Simulation summary

Task: estimate the optB88-vdW//rev-vdW-DF2 result for Al(C2H5)Cp adsorbed on Al/Co-terminated CoAl(110) (remark: the same calculation in rev-vdW-DF2 missed its lab check).
Answer: E_form (ref. Al(s), CH4(g), H2(g)) 4.34 eV

Task: estimate the scalar-relativistic r2SCAN result for an isolated pair of neutral In and Lu atoms (lowest electronic state found, spin-unrestricted).
Answer: number of spin-up minus spin-down electrons with the atoms 0.4 Å apart 4, number of spin-up minus spin-down electrons with the atoms 0.45 Å apart 4, number of spin-up minus spin-down electrons with the atoms 0.5 Å apart 4, number of spin-up minus spin-down electrons with the atoms 0.6 Å apart 6, number of spin-up minus spin-down electrons with the atoms 0.7 Å apart 4 and number of spin-up minus spin-down electrons with the atoms 0.8 Å apart 4

Task: estimate the RPBE on r2SCAN+rVV10 geometries result for single In adatom on a free-standing pristine 1T-HfSe2 monolayer (remark: not checked against measurements; may not be converged).
Answer: barrier to cross the sheet from its landing position 4.63 eV

Q: What does HSE06 give for the Sc_Mg defect in MgO (space group #225) (q = +1)?
A: The shortest Sc–O distance around Sc (×6) is 2.09 angstrom and the stretching force constant between scandium and each of its 6 nearest oxygen atoms is 3.9 eV/Å².

Q: What does rev-vdW-DF2 give for an ordered monolayer of the phosphonic acid C4H11O3P (R-PO(OH)2 → RPO3H* + H*, R = butyl, H* on a surface anion) on pristine (111) face of Cu2O (remark: this kind of calculation missed its lab check; a non-stoichiometric surface may be more stable; at one density or more, not every molecule is bonded to the surface; at one density or more, protons moved, so the layer isn't quite the equation's product; at one density or more, includes a rearrangement of the surface)?
A: The packing density with the lower energy per molecule (3.23 vs. 4.84) is 3.23 molecules/nm².

Task: estimate the LDA result for wurtzite-type AlN containing O at 6.25% of anion sites and charge-balancing cation vacancies at 2.08% of cation sites (+2% biaxially strained (0001) film, modeled with a cell of Al47N45O3) (remark: not checked against measurements).
Answer: longitudinal sound velocity v_33^D 10.22 km s⁻¹

Q: What does r2SCAN ΔSCF on r2SCAN+rVV10 geometries give for a surface Hf atom (bonded to 6 O, and to F of the adsorbate; 1.9 Å below the adsorbate-free surface's top heavy atom) beside intact adsorbed CHF3 on HfO2(-111) (monoclinic, hydroxylated, 2.3 terminal OH nm⁻² + 2.3 bridging OH nm⁻²) (surface coverage 0.76 nm⁻²) (remark: its lab check passed, but had no case like this; less sure for a transition metal in a compound)?
A: The Hf 4f7/2 core-level shift with respect to the substrate line is 0.24 eV, the ΔBE_initial(Hf 4f7/2) vs. substrate peak is 0.15 eV and the core-hole screening contribution to the Hf 4f7/2 BE shift relative to the substrate signal is 0.09 eV.

Q: What does r2SCAN+rVV10 give for the reaction Al-O + CH3OH → Al-OCH3 + H-O of one molecule with one Al-O bond in amorphous phase of Al2O3 (at one 1.81 Å bond picked as typical, with the attacked Al bonded to 4 O, and the leaving O to 4 Al at angles of 105°, 106° and 109° to the bond, before the molecule comes) (remark: a learned potential made the glass)?
A: The Bader atomic charge Q of the attacked aluminum centre is 2.48 e and the Bader effective charge of the departing O atom is -1.70 e.

Q: What does optB88-vdW//rev-vdW-DF2 give for the reaction CH3C(O)CHCCH2* + O* → CH3C(O)CHCCH* + OH* on Mo(321) (remark: not checked against measurements)?
A: The reaction energy with each species adsorbed separately is -0.15 eV.

Task: estimate the HSE06 band edges on the r2SCAN+rVV10 line-up result for a shorted FeCAP made of (001)-oriented Pca21 ZrO2 and (111)-oriented, tantalum-terminated TaN electrodes (monodomain film of 8 cation layers, rocksalt TaN electrodes strained to the film lattice, sharp interfaces, P relative to cubic fluorite) (remark: this method missed its lab check; an electrode reconstructed).
Answer: φ_Bn at the interface where P points from the electrode into the film 1.30 eV, n-type Schottky barrier with polarisation pointing towards the interface 1.88 eV, hole SBH at the interface on the tail side of the polarization vector 4.26 eV and p-type SBH (polarization into the interface) 3.68 eV

Q: What does PBEsol give for P randomly substituted for Si in TiSi2 (space group #70) (defect-to-lattice-site ratio 11.9:100, corresponding to 18% of the silicon positions)?
A: The density is 4.27 g/cm^3 and the volume change relative to the perfect crystal with the same number of lattice sites (uncertainty at least 0.5 percentage points) is -1.1 %.

Q: What does LDA give for tetragonal (P42/nmc) Hf0.5Zr0.5O2 (clamped to the polar phase's (011) plane at +1% biaxial strain, in its own lowest orientation, one quasi-random Hf16Zr16O64 cell) (remark: not checked against measurements)?
A: The shortest axis of the pseudocubic unit cell is 5.012 angstrom, the b_pc (a_pc ≤ b_pc ≤ c_pc) is 5.012 angstrom and the longest pseudocubic lattice parameter is 5.250 angstrom.

Q: What does HSE06 ΔSCF on r2SCAN+rVV10 geometries give for an O atom (in Cl2H2MoO2; bonded to H and Mo; one of 2 alike) of the adsorbed product of the step O-MoCl3(OH)* + H2O → O-MoCl2(OH)2* + HCl (earlier: MoCl5 binds at O-H and loses Cl as HCl, then H2O replaces the grafted group's Cl with OH, releasing HCl) on α-cristobalite SiO2 (101) with silanol number α_OH = 4.9 nm⁻² (single silanols) (surface coverage 0.61 nm⁻²) (remark: its lab check passed, but had no case like this; the product may have lower forms)?
A: The O 1s binding energy (referenced to the vacuum level of the adsorbate-free surface, calibrated to one measured line) is 537.73 eV and the O 1s core-level shift with respect to the substrate line is -0.22 eV.

Q: What does DD-RSH-CAM give for the As_O defect in HfZrO4 (space group #65) (Wyckoff 4g, CN = 1 (Hf) + 2 (Zr), ⟨d⟩ = 2.10 Å) (remark: a further charge may be stable; this method missed its lab check)?
A: The highest stable charge q is 5 e and the lowest stable net charge is -1 e.

Q: What does harmonic transition-state theory on rev-vdW-DF2 give for bond cleavage in Ta(NH3)Cl4* yielding Ta(NH3)Cl3* + Cl* on ε-TaN(10-11) terminated by N atoms (remark: this method missed its lab check on barriers; the saddle is mainly another motion than the bond's breaking)?
A: The 200 °C forward rate constant, log10(k/s⁻¹) is 11.3, the 300 °C forward rate constant, log10(k/s⁻¹) is 11.6, the 400 °C forward rate constant, log10(k/s⁻¹) is 11.8 and the log10 k_b (s⁻¹ per site, unit coverages) at 300 °C is 1.4.

Q: What does r2SCAN+rVV10//rev-vdW-DF2 give for SiH on Si-terminated CoSi2(111) (remark: the same calculation in rev-vdW-DF2 missed its lab check)?
A: The ΔE_form (ref. SiH4(g) and H2(g)) is -1.00 eV.

Task: estimate the DD-r2SCAN result for a V_Ga-As_N pair in wurtzite GaN (total magnetic moment 1 μB for q = -2 and 0 μB for q = -3) (remark: such values missed their lab check).
Answer: PL FWHM (0 K, hole capture, initial charge -3) 0.36 eV

Q: What does LAK on r2SCAN geometries give for an O atom (of a hydroxyl; neighbours Zn at 2.00 Å (which has 4 O), In at 2.17 Å (5 O); H at 0.970 Å; 0.97 Å from the defect) at interstitial H (charge +1; as a hydroxyl; nearest metals Zn at 2.4 Å, Ga at 2.5 Å, In at 2.8 Å, In at 2.9 Å and Zn at 2.9 Å) in InGaZnO4 (amorphous) (remark: such values missed their lab check; a learned potential made the glass; includes a lasting rearrangement of the glass)?
A: The ¹⁷O QCC (C_Q) is -5.92 MHz and the EFG tensor asymmetry is 0.34.

Q: What does harmonic transition-state theory on r2SCAN+rVV10//rev-vdW-DF2 give for the reaction Ru(cymene)(chd)* → Ru(cyclo[CH2CHCHCHCHCH])(cymene)* + H* on Ru(0001) precovered with 0.6 cymene per nm² (1.59 nm² cell, chd: 1,3-cyclohexadiene, cymene: p-cymene) (remark: the same calculation in rev-vdW-DF2 missed its lab check on clean surfaces' barriers; any barrier to entering the layer is left out; may be too fast, as any rise to the separated fragments isn't counted)?
A: The log10 of the probability of reaction per impinging gas molecule at 300 °C, provided the layer does not block it is 0.0.

Task: estimate the r2SCAN+rVV10//rev-vdW-DF2 result for the reaction COH* → CO* + H* on Si-terminated NiSi2(111) (remark: not checked against measurements).
Answer: reaction energy with each species adsorbed separately -0.86 eV

Q: What does transition-state theory on r2SCAN+rVV10 give for bis(cyclopentadienyl)dihydridomolybdenum adsorbed on a full inhibitor layer of acetylacetone (enol) (bound by Hacac → C5H7O2* + ½ H2; 2.7 per nm²) on bare (110) face of tungsten (1.48 nm² periodic slab model) (remark: not checked against measurements; with estimated vibrations)?
A: The Arrhenius parameter E_a of molecular desorption at 250 °C is 0.46 eV, the lg(A/s⁻¹) for desorption of the undissociated molecule, T = 250 °C is 17.0, the log10 k_des (k_des in s⁻¹) for desorption of the intact molecule at 150 °C is 11.5 and the log10 k_des (k_des in s⁻¹) for desorption of the intact molecule at 250 °C is 12.6.

Q: What does non-spin-polarized r2SCAN+rVV10//rev-vdW-DF2 in VASP give for CHNH* dissociation into CH* and NH* on the NiAl(110) surface (remark: the same calculation in rev-vdW-DF2 missed its lab check; these minima needn't be the lowest)?
A: The E_a (forward, from the last local minimum before the TS) is 0.911 eV and the barrier of the reverse reaction from the nearest minimum on the product side of the transition state is 0.779 eV.

Q: What does r2SCAN+rVV10 give for zinc blende Al0.75Sc0.25N doped with 16.7% Ga on the cation sites (zero pressure, one Al28Sc12Ga8N48 SQS)?
A: The average Bader charge per Al atom is 2.48 e, the average Bader charge per Sc atom is 1.87 e, the average Bader charge per Ga atom is 1.61 e and the average Bader charge per N atom is -2.19 e.

Q: What does HSE06 give for the B_i defect in 2H-WS2 (remark: a lower state may be missing; a charge may not be stable; this method missed its lab check on levels)?
A: The E_ZPL (electron capture, initial charge 0) is 1.09 eV, the relaxation energy for electron capture in charge state 0 is 0.05 eV, the peak emission energy E_em for electron capture at charge 0 (if radiative) is 1.04 eV and the emission linewidth at room temperature for electron capture by the 0 charge state is 0.11 eV.

Task: estimate the r2SCAN on r2SCAN+rVV10 geometries result for a Cl atom (bonded to Sb) of intact adsorbed SbCl3 on adsorbate-free Cu (111) facet (surface coverage 1.14 nm⁻²) (remark: at best metastable, as a reacted form is lower).
Answer: Bader atomic charge q(Cl) in the electronic ground state -0.52 e

Task: estimate the HSE06 result for As on Ga's site near the interface of Al2O3 on As-terminated In0.5Ga0.5As(001) (8.4 Å into the In0.5Ga0.5As from interface 2, the lower As-terminated (001) face of In0.5Ga0.5As against Al2O3, at a site bonded to 4 As) (remark: one site in one model; shallow levels aren't counted).
Answer: energetically favoured charge state with E_F at the top of the In0.5Ga0.5As valence band 2 e and stable charge state at the CBM of In0.5Ga0.5As 0.00 e

Task: estimate the r2SCAN+rVV10 result for a free-standing (100) film of 6 cation layers cut from rutile (P42/mnm) SnO2 (at -2% biaxial strain, bare) (remark: not checked against measurements; the k-mesh can miss a band edge).
Answer: EA (bulk band edge, mean of both faces) 6.46 eV

Q: What does a mean-field microkinetic model on rev-vdW-DF2 (worse than guessing on published processes) give for thermal atomic layer deposition of Ir by sequential exposure of Ir(111) to (η⁵-C₅H₄Et)Ir(η⁴-1,5-C₈H₁₂) and H2O (doses: 10 Pa for 2 s then 100 Pa for 10 s, with 5 s purges, cod: 1,5-cyclooctadiene) (remark: this model missed its lab check; the model has no sink for the precursor's carbon, so any that stays limits growth; the precursor may go on decomposing, so the real window may end far lower; the film may be impure)?
A: The low-temperature edge of the ALD window for temperatures scanned from 50 to 400 °C is 375 °C.

Task: estimate the ωB97M-V/SMD//B3LYP-D4 with no outer waters result for [Ce(OH)3(H2O)3] in aqueous solution (distorted O_h, 2S+1 = 2).
Answer: orbital energy of the HOMO -7.684 eV, LUMO eigenvalue (state may have diffuse character) 0.398 eV, continuum solvation energy -265.4 kJ mol⁻¹ and total dipole μ_tot 16.13 D

Task: estimate the B3LYP-D4/C-PCM result for GeH(GeH3)(OH)-GeH3(aq) (prior to attack on the bond marked by the dash).
Answer: Ge–Ge(leaving group) distance 2.443 angstrom

Task: estimate the r2SCAN+rVV10 result for a surface O atom (bonded to Si, and to Hf of the adsorbate; 0.2 Å above the adsorbate-free surface's top heavy atom) beside reacted Hf(NEtMe)4 (turned into C12H33HfN4 (with H from the slab, on O)) on Si(100)-(2×1), with one OH and one H on each dimer, and every OH on the same side of the row (coverage 0.42 per nm²) (remark: other products may be lower).
Answer: O-Si bond distance 1.62 angstrom and oxygen–hafnium bond distance to the adsorbate 2.06 angstrom

Q: What does r2SCAN+rVV10//rev-vdW-DF2 give for the PtSi (011) surface (space group #62) (outer planes as cut: Pt2/Pt2/Si2/Si2 at depths of 0.0/0.4/1.2/2.2 Å, axes: 5.7 × 3.6 × 6.0 Å) (remark: not checked against measurements)?
A: The surface energy σ (at mid-range chemical potentials) is 2.1 J m-2.